| Crystal | System | Theory | Remark | E_seg relative to a substitutional site in bulk Cu (negative if bound) [eV] |
|---|---|---|---|---|
| Ni impurity at the Σ9 (221)[1-10] symmetric tilt grain boundary in face-centered cubic Cu | Cu-site substitution, d = 2.2 Å from the GB plane, GB area per solute 0.77 nm² | r2SCAN | this method missed its lab check | 0.06 |